PtICl [R-3m, #166] was studied in HSE06 hybrid DFT, where its calculated least direct gap equals 2.23 eV.
Mg15TaSi16O48 [Cm, #8] was studied in r2SCAN meta-GGA, where its volume equals 8.3 Å³ per atom.
Within r2SCAN meta-GGA, Pt5ZnSi [P4/mmm] is found to have a shear modulus of 79 GPa and a Young's modulus of 212 GPa.
Ca2GeN2 [P42/mbc, #135] was studied in r2SCAN meta-GGA, where its volume equals 15.6 Å³ per atom.